Simulation summary

| Formula | Space group | System | Method | Remark | Defect formation energy [eV] |
|---|---|---|---|---|---|
| K2Ag2ZrS4 | C2 | neutral S vacancy, 36-atom cell, from the pure elements | GGA-PBEsol | - | 2.99 |
| Ge3Si6C | Imm2 | neutral Ge vacancy (site 3 of 3), 50-atom cell, from the pure elements | r²SCAN | - | 2.30 |
| La2Ir4CuAs3 | P-4m2 | As_Ir× center (site 2 of 3), 40 atoms per supercell, pure elements as reference | GGA-PBEsol | - | 1.34 |
| Sr2Ni4AlGe3 | P-4m2 | neutral Ge vacancy (4-fold site), 30-atom cell, from the pure elements | PET-OMat-S (machine-learned potential) | - | 2.38 |
| TaSi2C3 | Cm | Si_i× center, 36 atoms per supercell, pure elements as reference | GGA-PBEsol | - | 2.32 |
| V3Mo5N8 | P2/m | neutral N vacancy (site 2 of 4), 32-atom cell, from the pure elements | MACE-MPA-0 (machine-learned potential) | - | 1.63 |
| Co2Hf3Si4 | C2/m | Vac_Co× center, 27 atoms per supercell, pure elements as reference | GGA-PBEsol | - | 1.54 |
| TiPtNiZn | I-4m2 | Vac_Zn× center, 32 atoms per supercell, pure elements as reference | PET-MAD-S 1.6 (machine-learned potential) | - | 1.57 |
| ScZrRu2 | Fm-3m | Vac_Zr× center, 32 atoms per supercell, pure elements as reference | PET-MAD-S 1.6 (machine-learned potential) | - | 5.45 |
| Zr3C2Si | P63/mmc | Vac_C× center, 36 atoms per supercell, pure elements as reference | r²SCAN | - | 2.61 |
| SiGe5N8 | Pm | neutral Ge vacancy (site 3 of 5), 28-atom cell, from the pure elements | GGA-PBEsol | - | 9.53 |
| La2Pt6Pd2P | Cm | Vac_Pt× center (6-fold site), 33 atoms per supercell, pure elements as reference | PET-OMat-S (machine-learned potential) | - | 1.13 |
| InGaN2 | Amm2 | Vac_N× center (site 3 of 5), 32 atoms per supercell, pure elements as reference | r2SCAN+D4 | - | 1.96 |
| ZnIn2TiO6 | R3 | O_i× center, 40 atoms per supercell, pure elements as reference | r²SCAN | - | 1.49 |
| Sr2Zn3Al5 | P-4m2 | neutral Al-on-Zn antisite (4-fold site), 30-atom cell, from the pure elements | GGA-PBEsol | - | -0.23 |
| MgPb2S3 | Immm | S_Pb× center, 30 atoms per supercell, pure elements as reference | HSE | doubtful: it includes the strain energy of another functional's geometry | 4.02 |